When the Mo adatom on Si-terminated C11b MoSi2(101) (ideal cut, lowest-energy termination) is calculated with r2SCAN + transition-state theory with r2SCAN vibrations (remark: this method missed its lab check on pure metals' adatoms; a lower path may exist; this ideal face wouldn't be stable in equilibrium; may not be converged with the cell's size), the log10 [δ_sD_s (cm³/s)] across [010], 100 °C, stoichiometric compound is -59.0, the log10 [δ_sD_s (cm³/s)] across [010], 300 °C, stoichiometric compound is -41.3 and the log10 [δ_sD_s (cm³/s)] across [010], 400 °C, stoichiometric compound is -36.3.